Calculated properties

r2SCAN+rVV10//rev-vdW-DF2 gives the reaction WO2Cl* → WOCl* + O* on W(110) (remark: this method puts whole depositions too far uphill) an energy change of the surface reaction, each species adsorbed on its own of -0.94 eV.

binary-encounter-Bethe (BEB) theory on Hartree-Fock orbitals with an ωB97M-V threshold gives gaseous ScCl3(NHMe2) (name: trichloro(dimethylamine)scandium) (remark: not checked against measurements; Hartree-Fock's electronic state may differ from DFT's) a Maxwellian electron-impact ionization rate coefficient at Te = 2 eV of 3e-16 m³/s, a Maxwellian electron-impact ionization rate coefficient at Te = 3 eV of 3.1e-15 m³/s, a Maxwellian electron-impact ionization rate coefficient at Te = 5 eV of 2.3e-14 m³/s and a Maxwellian electron-impact ionization rate coefficient at Te = 10 eV of 1.3e-13 m³/s.

r2SCAN meta-GGA predicts that Ir-vacancy-assisted migration of Ir-site Al in fcc iridium (space group Fm-3m) (path: the lowest for long-range travel) (remark: the same calculation in PBEsol missed its lab check) has a lowest principal value of the migration dipole tensor, P_saddle − ⟨P_ground⟩ with the ground state averaged over its orientations (positive when it dilates the lattice) of -2.3 eV, a second-largest eigenvalue of the migration dipole tensor P_sad − ⟨Pgs⟩, ground state averaged over its orientations, positive sign for dilation of 4.0 eV and a largest principal value of the saddle-point elastic dipole tensor relative to the orientationally averaged ground-state dipole tensor (positive for lattice expansion) of 15.4 eV.

ωB97M-V//r2SCAN+rVV10 gives AlCl3 on the bare Si(111) (2×2) adatom–rest-atom surface (0.65 intact molecules per nm²) (remark: the same calculation in r2SCAN+rVV10 missed its lab check) an adsorption energy with respect to 1/2 Al2Cl6(g) of -1.41 eV.

HSE06 on r2SCAN+rVV10 geometries predicts that rs-Al0.75Sc0.25N with 6.25% Hf and 2.08% charge-compensating vacancies on the cation sites (zero external stress, random alloy modelled by one Al32Sc12Hf3N48 SQS) (remark: not checked against measurements) has a valence-band maximum relative to that of the wurtzite phase, aligned at the anions of 0.36 eV and a conduction band edge position relative to the wurtzite conduction band edge, aligned at the anions of -1.04 eV.

r2SCAN-D4//ωB97X-D3(BJ) predicts that Ga(allyl)(g) → Ga(g) + allyl(g) (remark: not checked against measurements) has a bond dissociation energy at 0 K of 2.18 eV.

HSE06 on r2SCAN geometries gives a Ga atom (bonded to 4 O; 3.44 Å from the defect) at an O vacancy (charge +2; the missing O was bonded to 2 In and 2 Zn; nearest metals Zn at 2.2 Å, In at 2.4 Å, In at 2.5 Å, Zn at 2.7 Å and Ga at 3.4 Å) in In-Ga-Zn oxide (amorphous, 3:1:1 metal atomic ratio) (remark: such values missed their lab check; a learned potential made the glass; the sign means little, as η is near 1) a C_Q(⁷¹Ga) of -9.1 MHz.

optB88-vdW//rev-vdW-DF2 gives Ti(CH2)(CH3)Cp2 adsorbed on Si-terminated TiSi(210) (axes b < c < a) (remark: the same calculation in rev-vdW-DF2 missed its lab check) a formation energy relative to Ti(s), CH4(g) and H2(g) of 10.00 eV.

PBEsol on rescaled r2SCAN geometries gives C at an interstitial site in molybdenum (space group Im-3m) (minimum-energy position, 6 Mo around C, diamond as the C source) (remark: the same calculation in r2SCAN missed its lab check on heats of solution) an energy of solution ΔE_sol (ZPE not included) of 1.33 eV.

HSE06 hybrid DFT predicts that oxygen vacancy in amorphous mixed Ga–Zn oxide, metal ratio Ga:Zn = 1:1 (averaged over sites) (remark: a learned potential made the glass; probably too shallow; leaves out levels buried in the valence band, so may be too shallow) has an EKS − E_CBM for the filled defect level, q = 0 of -2.17 eV.

DFT-LDA gives wurtzite AlN with Er on 50% of the cation sites (stress-free, one quasi-random Al24Er24N48 cell, uniform polarization reversal through the layered hexagonal structure) (remark: not checked against measurements) a polarization reversal barrier of 106.6 meV per formula unit, a ΔE between final and initial polarization states, E_final − E_initial, with dopants kept on their original sites of 6.1 meV per formula unit and a Psp (half the switching charge along c) of 86.1 μC cm⁻².

ωB97M-V/SMD//B3LYP-D4 predicts that the aqueous cleavage of the B-O bond of B(OH)2-OPO(OH)2 (a cluster model of borophosphosilicate glass) by HF2⁻ (3 extra explicit H2O, [etchant] = 1 M, associative pathway) (remark: this method missed its lab check) has a ΔG‡ at 25 °C (maximum rise in G from the reactants or any prior minimum) of 33.1 kJ mol⁻¹ and a common logarithm of the transition-state theory (TST) rate per bond per second in 1 molar etchant at 25 °C of 7.0.